DFT results

strontium magnesium rhenium selenide Sr<sub>2</sub>MgReSe<sub>6</sub> (space group Fm-3m, no. 225) by MACE-MPA-0 (machine-learned potential) => ΔH<sub>f</sub> -0.84 eV/atom